compound	system	functional	remark	result
gas-phase dissociative ionization e⁻ + Sn(CH2tBu)Cl3 → Sn(CH2tBu)Cl2 + Cl⁺ + 2 e⁻	-	ωB97M-V//ωB97X-D3(BJ)	not checked against measurements	thermochemical threshold at 0 K 16.76 eV
OH-terminated amorphous Al2O3 (7.2 OH nm⁻²)	WCl5 adsorbed on a full inhibitor layer of acetic acid (bound by AcOH + OH* → C2H3O2* + H2O; 5.4 per nm²), simulation cell cross-section 1.11 nm²	transition-state theory on rev-vdW-DF2//r2SCAN+rVV10	not checked against measurements; one patch of a glass that a learned potential made; the reference layer relaxed to a lower form; the slab has a lower form; with estimated vibrations	kB T² d ln k_des/dT for molecular desorption at 400 °C 0.93 eV; log10 of the molecular desorption rate constant in s⁻¹ at 250 °C 9.1; log10 of the molecular desorption rate constant in s⁻¹ at 400 °C 11.2; log10 of the molecular desorption rate constant in s⁻¹ at 550 °C 12.4
methylated amorphous SiO2 (a model of SiOCH), with 2.8 Si-CH3 and 1.4 OH per nm², carrying the product of Ru(chd)(CO)3 → Ru(chd)(CO)2* + CO	reaction Ru(chd)(CO)2* + H2 → Ru(chd)(CO)(H2)* + CO, 1.45 nm² slab cell, gas phase at 10 Pa	transition-state theory on HSE06-D3(BJ)//r2SCAN+rVV10	not checked against measurements; an approximate top, which may be no true saddle; an unconfirmed saddle; one patch of a glass that a learned potential made; the slab may have a lower form; with estimated vibrations	log10 of the first-order rate constant for reaction of the adsorbed species, in s⁻¹, at 250 °C -3.9
gas-phase unimolecular decomposition of the W(CO)5(PH3) cation to the W(CO)4(PH3) cation and neutral CO	-	ωB97M-V//ωB97X-D3(BJ)	not checked against measurements; far from the other functionals	E_diss at 0 K 1.74 eV